First-principles data

r²SCAN run on near-interface N vacancy complexed with 2 H atoms for SiO2 on the polar faces of GaN, d = 1.3 Å into GaN, interface 1: Ga-polar GaN(0001)/SiO2 (remark: one site in one model; the defect moves or rebonds away from this site; includes a wider rearrangement of the stack; an unsure charge correction; the passivant doesn't stay bonded at the defect; its depth differs with its charge; not checked against measurements) finished: binding energy (positive if bound) relative to 2 separate atoms of interstitial H 4.8 Å into the GaN (Fermi level at the VBM of GaN) = 0.64 eV